Simulation summary

| Crystal | Theory | Remark | Result |
|---|---|---|---|
| Lu₂O₃ glass | r²SCAN+rVV10 | a learned potential made the glass | harmonic heat capacity (500 K) 0.289 J/(g K); harmonic heat capacity (600 K) 0.296 J/(g K) |
| In₂₅.₆Sn₈.₆Si₃.₄O₆₂.₄ glass | r²SCAN+rVV10 | a learned potential made the glass | harmonic heat capacity (100 K) 0.165 J/(g K); harmonic heat capacity (150 K) 0.242 J/(g K); harmonic heat capacity (200 K) 0.300 J/(g K); harmonic heat capacity (250 K) 0.344 J/(g K); harmonic heat capacity (300 K) 0.376 J/(g K); harmonic heat capacity (400 K) 0.417 J/(g K) |
| La₁₇.₄Al₁₅.₁Hf₆.₂O₆₁.₂ glass | r²SCAN+rVV10 | a learned potential made the glass | harmonic heat capacity (500 K) 0.452 J/(g K); harmonic heat capacity (600 K) 0.467 J/(g K) |
| amorphous Zr54Hf27Al19 oxide | r²SCAN+rVV10 | a learned potential made the glass | harmonic heat capacity (100 K) 0.152 J/(g K); harmonic heat capacity (150 K) 0.240 J/(g K); harmonic heat capacity (200 K) 0.310 J/(g K); harmonic heat capacity (250 K) 0.363 J/(g K); harmonic heat capacity (300 K) 0.402 J/(g K); harmonic heat capacity (400 K) 0.452 J/(g K) |
| amorphous Al60Ti40 oxide | r²SCAN+rVV10 | a learned potential made the glass | harmonic heat capacity (500 K) 0.916 J/(g K); harmonic heat capacity (600 K) 0.959 J/(g K) |
| germanium-tellurium-selenium glass (13 at.% Ge, 36 at.% Te and 51 at.% Se) | r²SCAN+rVV10 | a learned potential made the glass | harmonic heat capacity (500 K) 0.257 J/(g K); harmonic heat capacity (600 K) 0.258 J/(g K) |
| amorphous Hf57Al24Mg19 oxide | r²SCAN+rVV10 | a learned potential made the glass | harmonic heat capacity (100 K) 0.133 J/(g K); harmonic heat capacity (150 K) 0.208 J/(g K); harmonic heat capacity (200 K) 0.269 J/(g K); harmonic heat capacity (250 K) 0.316 J/(g K); harmonic heat capacity (300 K) 0.351 J/(g K); harmonic heat capacity (400 K) 0.396 J/(g K) |
| Si₃₆.₅O₄₄.₄N₁₉ glass | r²SCAN+rVV10 | a learned potential made the glass; the cells have voids | harmonic heat capacity (500 K) 0.965 J/(g K); harmonic heat capacity (600 K) 1.03 J/(g K) |
| Ta₁₆.₈Si₁₃.₇O₆₉.₅ glass | r²SCAN+rVV10 | a learned potential made the glass | harmonic heat capacity (100 K) 0.152 J/(g K); harmonic heat capacity (150 K) 0.226 J/(g K); harmonic heat capacity (200 K) 0.285 J/(g K); harmonic heat capacity (250 K) 0.333 J/(g K); harmonic heat capacity (300 K) 0.371 J/(g K); harmonic heat capacity (400 K) 0.425 J/(g K) |
| germanium-arsenic-selenium glass (25 at.% Ge, 45 at.% As and 30 at.% Se) | r²SCAN+rVV10 | a learned potential made the glass | harmonic heat capacity (100 K) 0.220 J/(g K); harmonic heat capacity (150 K) 0.268 J/(g K); harmonic heat capacity (200 K) 0.292 J/(g K); harmonic heat capacity (250 K) 0.305 J/(g K); harmonic heat capacity (300 K) 0.312 J/(g K); harmonic heat capacity (400 K) 0.320 J/(g K) |
| amorphous Si59B29Al7Ba5 oxide | r²SCAN+rVV10 | a learned potential made the glass | harmonic heat capacity (100 K) 0.271 J/(g K); harmonic heat capacity (150 K) 0.407 J/(g K); harmonic heat capacity (200 K) 0.523 J/(g K); harmonic heat capacity (250 K) 0.622 J/(g K); harmonic heat capacity (300 K) 0.706 J/(g K); harmonic heat capacity (400 K) 0.838 J/(g K) |
| silicon-carbon-oxygen-hydrogen glass (15 at.% Si, 51 at.% C, 5 at.% O and 29 at.% H, mass density 2.197 g cm⁻³) | r²SCAN+rVV10 | a learned potential made the glass | harmonic heat capacity (100 K) 0.215 J/(g K); harmonic heat capacity (150 K) 0.388 J/(g K); harmonic heat capacity (200 K) 0.556 J/(g K); harmonic heat capacity (250 K) 0.716 J/(g K); harmonic heat capacity (300 K) 0.864 J/(g K); harmonic heat capacity (400 K) 1.12 J/(g K) |